Relaxed structures from a DFT study of these cases:
- an N dangling bond (backed by two Si) with added F near the interface of Si3N4 on Si(001)
- an N dangling bond (backed by two Si) near the interface of Si3N4 on Si(001)

They can include metastable forms and reference structures, such as a clean host or a free molecule. Learned potentials proposed many of the starting structures, and made any amorphous part.

A periodic cell (FH17N72Si163), relaxed in HSE06:
253
Lattice="11.5491 0 0 0 11.5491 0 0.5542 0.4135 28.1478" pbc="T T T"
N 6.864 3.529 0.043
Si 6.541 8.942 0.036
N 11.408 5.009 0.108
N 6.537 10.63 0.123
H 0.093 5.981 0.264
N 4.04 3.945 0.464
N 4.148 0.221 0.575
Si 9.7 0.452 0.805
Si 9.924 4.548 0.983
Si 9.706 8.47 0.966
Si 2.486 3.465 1.145
Si 5.638 3.801 1.217
Si 2.542 11.521 1.24
Si 2.813 7.723 1.351
Si 5.633 11.409 1.413
Si 5.205 7.83 1.56
Si 9.96 2.363 2.222
Si 2.125 5.659 2.35
Si 9.77 6.387 2.373
Si 5.884 5.805 2.515
Si 9.629 10.203 2.485
Si 5.984 1.914 2.578
Si 2.165 9.642 2.587
Si 2.267 1.808 2.706
Si 5.712 9.678 2.935
Si 8.03 2.159 3.727
Si 0.183 6.054 3.703
Si 0.198 2.149 3.789
Si 7.875 6.05 3.774
Si 0.098 9.884 3.771
Si 3.964 5.772 3.891
Si 7.823 9.849 3.956
Si 4.143 1.931 4.06
Si 3.839 9.738 4.229
Si 0.179 4.109 5.112
Si 7.928 4.078 5.118
Si 0.167 7.926 5.143
Si 0.163 0.225 5.196
Si 7.892 0.27 5.229
Si 7.853 7.886 5.243
Si 4.045 3.928 5.305
Si 3.949 7.7 5.319
Si 4.004 0.125 5.501
Si 9.826 4.059 6.518
Si 9.809 0.18 6.603
Si 2.06 4.032 6.564
Si 6.02 4.032 6.562
Si 2.021 7.848 6.614
Si 5.93 7.839 6.6
Si 9.81 7.86 6.554
Si 2.01 0.204 6.692
Si 6.013 0.187 6.688
Si 9.812 2.152 7.917
Si 9.813 5.95 7.937
Si 5.978 2.149 7.982
Si 2.038 2.156 7.988
Si 2.054 5.933 7.96
Si 5.968 5.933 7.959
Si 2.067 9.768 7.976
Si 5.973 9.756 7.975
Si 9.807 9.769 7.952
Si 4.009 2.156 9.295
Si 7.911 2.153 9.316
Si 11.711 5.934 9.338
Si 4.009 5.958 9.285
Si 7.888 5.95 9.311
Si 7.886 9.739 9.34
Si 4.02 9.775 9.306
Si 11.686 2.153 9.351
Si 11.717 9.746 9.353
Si 4.019 0.187 10.594
Si 7.894 0.185 10.6
Si 11.717 0.177 10.626
Si 4.001 4.073 10.681
Si 7.883 4.069 10.713
Si 11.717 4.063 10.743
Si 4.017 7.847 10.699
Si 7.874 7.819 10.74
Si 11.728 7.818 10.748
Si 5.955 0.224 11.919
Si 2.106 0.205 11.956
Si 5.919 4.087 12.041
Si 9.8 11.673 11.965
Si 2.114 4.081 12.095
Si 9.798 4.075 12.09
Si 2.122 7.831 12.121
Si 5.921 7.828 12.1
Si 9.798 7.785 12.109
Si 5.888 2.128 13.309
Si 9.808 2.062 13.262
Si 2.079 9.856 13.328
Si 5.986 9.872 13.273
Si 2.149 2.104 13.35
Si 9.798 9.761 13.352
Si 2.144 5.931 13.601
Si 5.888 5.912 13.559
Si 9.805 5.919 13.595
Si 7.859 2.022 14.528
Si 11.729 2.027 14.588
Si 4.056 10.022 14.564
Si 7.869 9.739 14.68
Si 11.711 9.781 14.709
Si 4.032 2.192 14.784
Si 7.817 5.845 14.924
Si 11.766 5.927 14.986
Si 4.033 5.92 15.111
Si 7.857 11.723 15.923
Si 4.134 8.217 15.96
Si 11.647 11.729 16.011
Si 4.024 0.28 16.118
Si 7.874 3.738 16.081
Si 11.723 3.791 16.095
Si 7.785 7.868 16.15
Si 11.846 7.984 16.241
Si 4.004 3.801 16.568
H 9.619 9.803 17.133
Si 9.694 0.674 17.281
Si 9.806 3.146 17.284
Si 9.755 8.313 17.315
Si 2.371 8.68 17.377
Si 6.037 11.702 17.386
Si 2 11.788 17.383
Si 5.914 8.528 17.46
Si 6.18 3.209 17.648
Si 1.817 3.301 17.725
N 6.091 10.131 18.167
N 2.119 10.247 18.229
N 6.285 1.548 18.459
N 1.64 1.637 18.468
N 2.796 7.396 18.493
N 5.662 7.379 18.738
H 6.406 6.696 18.833
N 9.817 3.986 18.874
N 6.663 4.326 18.946
N 1.347 4.512 18.935
H 11.611 7.194 18.86
H 6.822 10.094 18.884
N 4.031 5.087 19.431
Si 4.188 6.821 19.394
N 11.157 9.874 19.422
Si 9.958 11.14 19.394
Si 1.391 7.322 19.494
Si 9.849 8.708 19.63
Si 8.239 4.059 19.673
Si 11.345 4.235 19.756
Si 1.27 10.141 19.77
Si 0.806 1.358 20.036
N 8.787 10.071 20.136
N 10.698 0.861 20.204
Si 6.424 1.69 20.218
Si 5.383 4.296 20.188
Si 2.481 4.888 20.254
H 10.076 1.638 20.396
N 1.724 8.722 20.468
N 7.833 2.619 20.617
N 5.115 2.703 20.704
N 0.521 2.914 20.654
N 1.746 6.328 20.791
N 1.619 11.528 20.788
H 3.991 10.201 20.903
N 9.301 7.753 20.991
H 6.152 8.682 21.028
N 8.408 5.043 21.089
N 4.158 7.158 21.175
N 10.962 5.051 21.267
N 6 0.566 21.508
Si 2.578 7.714 21.506
H 6.529 5.784 21.602
Si 8.37 9.214 21.604
N 5.791 5.097 21.664
Si 9.615 6.145 21.682
N 6.642 9.234 21.728
N 3.095 4.375 21.807
N 3.999 10.397 21.903
Si 11.258 3.471 22.038
Si 8.315 3.583 21.994
Si 4.893 1.792 22.156
Si 4.289 5.696 22.199
Si 2.659 11.477 22.223
Si 5.712 10.577 22.292
N 3.178 1.577 22.353
N 9.793 2.761 22.376
F 11.59 9.198 22.546
Si 2.51 3.104 22.826
H 11.021 11.529 22.829
N 11.256 7.891 23.008
N 2.39 8.069 23.095
N 0.829 3.04 23.215
N 8.956 9.521 23.257
N 9.311 6.396 23.432
N 8.009 3.793 23.704
N 5.441 2.023 23.818
N 2.099 10.864 23.804
N 10.875 11.564 23.835
N 8.222 0.935 23.87
Si 9.12 2.397 23.9
N 4.221 5.941 23.907
Si 1.112 7.405 23.935
Si 9.765 8.063 23.86
N 6.055 10.814 24.005
N 1.357 5.77 24.1
Si 9.229 11.077 24.197
H 4.401 7.921 24.26
Si 2.646 9.264 24.279
Si 6.587 0.872 24.449
N 3.084 3.517 24.369
Si 8.397 5.3 24.488
H 0.615 5.264 24.577
Si 2.838 5.189 24.741
N 4.271 8.832 24.687
Si 11.992 2.747 24.839
Si 0.796 11.551 24.775
N 7.049 6.281 24.886
Si 5.494 5.631 25.011
N 10.286 2.522 25.07
Si 4.466 2.782 25.068
N 1.365 8.455 25.283
Si 5.541 9.766 25.283
N 1.294 1.49 25.541
N 10.081 8.402 25.561
N 5.23 4.133 25.785
N 11.95 4.086 25.906
N 8.8 10.835 25.87
N 9.116 4.877 26.021
N 11.892 10.72 26.148
N 6.571 1 26.192
N 3.925 1.72 26.315
Si 10.311 3.718 26.259
N 6.973 8.83 26.284
Si 11.645 9.05 26.253
Si 6.769 7.063 26.441
Si 8.802 9.227 26.365
N 2.814 5.332 26.482
N 4.75 10.568 26.531
N 5.193 6.51 26.555
Si 2.309 1.713 26.944
Si 5.036 0.623 27.004
H 4.017 10.039 26.979
Si 7.991 11.933 27.041
Si 4.441 5.055 27.065
Si 1.423 4.567 27.164
H 10.263 3.24 27.642
Si 8.582 5.079 27.687
N 7.785 6.577 27.692
Si 11.989 11.078 27.826
N 9.02 1.321 27.915
N 2.07 3.179 27.941
N 11.585 9.253 28.018
N 2.027 11.885 28.003
H 7.757 2.976 28.138
H 8.372 7.312 28.075
H 2.988 8.32 28.069
N 8.825 8.993 28.07
